Simulation summary

## a-Zr0.7Si0.3O1.71N0.19/GaN insulator-semiconductor interface
r2SCAN with hybrid band edges results
remark: a learned potential made the glass
valence band offset Ev(semiconductor) − Ev(insulator): 0.631 eV

## interface between largely disordered Ba3Ir and a-HfO2
r²SCAN results
remark: a learned potential made the glass; this method failed its lab check
effective workfunction Φ_eff: 3.312 eV

## interface between Ti3Ir and a-HfO2
r2SCAN with HSE06 band edges results
remark: a learned potential made the glass; doubtful
Schottky barrier height for holes: 4.326 eV

## interface between crystalline MoN and a-HfSiO4, interfacial oxygen 2 nm⁻²
r²SCAN results
remark: a learned potential made the glass; this method failed its lab check
effective workfunction Φ_eff: 4.818 eV

## Sr on InAlP2(110)
r2SCAN with HSE06 band edges results
remark: this method failed a lab check: a barrier's change between two contacts on one III–V crystal; this method failed a lab check: a barrier's change between two nitrides or other such compounds on Si or Ge
Schottky barrier height for electrons: 1.16 eV
Schottky barrier height for holes: 1.08 eV

## WP2(021) on top of Ge2As2Te5(0001)
r2SCAN+rVV10 results
smallest cross-interface atomic separation: 2.63 angstrom
dipole potential step across the interface: 0.56 eV

## TaN on CdTe(001)
r2SCAN with HSE06 band edges results
remark: this method failed a lab check: a barrier's change between two contacts on one III–V crystal; this method failed a lab check: a barrier's change between two nitrides or other such compounds on Si or Ge
Schottky barrier height for electrons: 0.41 eV
Schottky barrier height for holes: 0.83 eV

## Ir(001) deposited on AlF3(11−20) (rhombohedral trifluoride structure)
r2SCAN+rVV10 results
equilibrium interface separation deq: 2.10 angstrom

## SnS2/Bi2Te2Se heterobilayer
r2SCAN+rVV10 results
binding energy between the layers: 13.03 meV/Å^2
interface spacing: 3.502 angstrom
interlayer dipole step: 0.096 eV

## a-La0.8Sr0.2O1.4/4H-SiC insulator-semiconductor interface
r²SCAN results
remark: a learned potential made the glass
gate dielectric density: 5.525 g/cm3
high-frequency dielectric constant of the insulator: 3.875

## interface between largely disordered AlSr and a-Al2O3, interfacial oxygen 7 nm⁻²
r²SCAN results
remark: a learned potential made the glass
separated-electrode WF: 3.131 eV

## Ti(0001) deposited on Si3N4(0001) (α-silicon nitride structure)
r2SCAN+rVV10 results
remark: this method failed its lab check
work of interfacial separation per unit area: 3.88 J m⁻²
work of adhesion (lesser of the work of separation and twice the metal surface energy): 3.88 J m⁻²
θc: 52 °